Formula, Space group, System, Method, E_f [eV]
Sc6GeAs2Te3, P-1, "neutral As-on-Te antisite (site 2 of 2), 36-atom cell, chemical potentials of the pure elements", MACE-MPA-0 (machine-learned potential), -0.02